First-principles data

DFT-PBE run on Rb3Au3Sb2 (R-3m), -2.25% uniaxial strain along [0001] finished: average strain perpendicular to the loading direction = 0.981 %
DFT-PBEsol run on ordered In0.2Al0.8P (R3m), +1% uniaxial strain along [0001] finished: average strain perpendicular to the loading direction = -0.220 %
DFT-PBE run on ordered Ta0.5Nb0.5N (P-6m2), -2% uniaxial strain along [0001] finished: average strain perpendicular to the loading direction = 0.356 %
DFT-PBE run on δ-MoN (P63mc), -1% uniaxial strain along [0001] finished: average strain perpendicular to the loading direction = 0.318 %
PBE+D3(BJ) run on beta-GaS (P63/mmc), -1.5% uniaxial strain along [1-100] finished: average strain perpendicular to the loading direction = 0.359 %
DFT-PBE run on Tl2CdSnTe4 (I-42m), -1.5% uniaxial strain along [110] finished: average strain perpendicular to the loading direction = 0.363 %
DFT-PBE run on PdAg3 (I4/mmm), +1.5% uniaxial strain along [001] finished: average strain perpendicular to the loading direction = -0.624 %
DFT-PBEsol run on ordered Ga0.5Al0.5N (P3m1), +1% uniaxial strain along [0001] finished: average strain perpendicular to the loading direction = -0.192 %
DFT-PBE run on BaMnSb2 (I4/mmm), -1.5% uniaxial strain along [110] finished: average strain perpendicular to the loading direction = 0.392 %
DFT (LDA) run on CsCeO2 (P4/mmm), -1% uniaxial strain along [001] finished: average strain perpendicular to the loading direction = 0.101 %
DFT-PBE run on ordered HgSe0.5Te0.5 (R3m), -1% uniaxial strain along [0001] finished: average strain perpendicular to the loading direction = 0.286 %
PBE+D3(BJ) run on BiSb3SeTe5 (R3m), +1.5% uniaxial strain along [1-100] finished: average strain perpendicular to the loading direction = -0.503 %
DFT-r2SCAN run on ZrW2MoN4 (P3m1), +3% uniaxial strain along [11-20] finished: average strain perpendicular to the loading direction = -0.739 %
DFT-PBEsol run on InGaPAs (P3m1), -1% uniaxial strain along [0001] finished: average strain perpendicular to the loading direction = 0.214 %
DFT-r2SCAN run on AuCu5Sn6 (P-3m1), +1.5% uniaxial strain along [0001] finished: average strain perpendicular to the loading direction = -0.366 %
DFT-PBE run on ZrTi2N3 (P-3m1), +0.75% uniaxial strain along [0001] finished: average strain perpendicular to the loading direction = -0.219 %
DFT-PBE run on AuCuSn8 (C222), +1% uniaxial strain along [010] (remark: doubtful: the k-mesh, or the interpolation on it, may be too coarse) finished: average strain perpendicular to the loading direction = -0.451 %
DFT-PBE run on w-boron nitride, +1.2% uniaxial strain along [1-100] finished: average strain perpendicular to the loading direction = -0.109 %
DFT-PBE run on ScHf3 (P6_3/mmc), +1.6% uniaxial strain along [0001] finished: average strain perpendicular to the loading direction = -0.386 %
DFT-PBE run on LaNiLi (P-62m), -3.6% uniaxial strain along [0001] finished: average strain perpendicular to the loading direction = 1.480 %
DFT-PBEsol run on ordered Cd0.5Hg0.5Te (R3m), -0.5% uniaxial strain along [1-100] finished: average strain perpendicular to the loading direction = 0.177 %
DFT-PBE run on ScGaZnO4 (R3m), -4.5% uniaxial strain along [11-20] finished: average strain perpendicular to the loading direction = 1.451 %
DFT-PBEsol run on Sc4RuZnGa2 (R-3m), -0.75% uniaxial strain along [0001] finished: average strain perpendicular to the loading direction = 0.142 %
DFT-PBEsol run on V2Co3Cu3 (C2/m), -3% uniaxial strain along [001] (remark: doubtful) finished: average strain perpendicular to the loading direction = 1.182 %